DFT results

According to rVV10, orthorhombic PbH3BrClF [No. 62] has a volume of 20.3 Å3/atom.